Q: What does AK13 give for Ca2GeP2 (Cmc21, #36)?
A: The orientationally averaged effective hole mass (harmonic average) is 0.461 mₑ.

Q: What does r²SCAN give for the Nb-Co-Ti compound NbCo4Ti5 (P4/mmm, #123) (at a pressure of 3 GPa) (remark: doubtful)?
A: The total magnetic moment per atom is 0.33 Bohr magnetons per atom.

Task: estimate the mBEEF result for C24H12Cl4N4O2S8 (P-1, #2).
Answer: density of states within about 0.4 eV of the Fermi energy 0.082 states/eV per atom

Task: estimate the r²SCAN result for Pt5Zn (P4/mmm).
Answer: compression modulus 245 GPa

Q: What does GGA-PBEsol give for the U-Ti compound UTi2 (Fd-3m, #227)?
A: The Debye characteristic temperature from elastic data is 236.5 K.

Q: What does TASK give for a sheet of HfZrTi2Se8 (-0.5% uniaxial strain in its plane, at right angles to a shortest lattice vector)?
A: The VBM depth below vacuum is 5.64 eV.

Task: estimate the HSE result for Mn5S6 (manganese sulfide) (P-31c, #163) (remark: not the ground state).
Answer: highest spin moment of any atom 4.451 Bohr magnetons

Q: What does HSE give for Pd2V2GeSi (Pmc21, #26)?
A: The density of states within about 0.4 eV of the Fermi energy is 0.381 states/eV per atom, the spin polarization around the Fermi energy is -5.26 % and the highest spin moment of any atom is 2.242 Bohr magnetons.